{"formula": "cubic magnesium hafnium nitride MgHf₃N", "sg": "Pm3̄m", "case": "(221) surface", "xc": "r2SCAN", "γ_surf [J m-2]": 2.0}